Simulation summary

Task: estimate the LDA result for a neutral Au-on-Ca antisite (AuCa) (next to 4 Au, 8 Ca and 1 Sr) in SrCa2Au (space group P4mm, No. 99) (32-atom supercell, referenced to the pure elements) (remark: doubtful: it includes the strain energy of another functional's geometry).
Answer: E_form 0.39 eV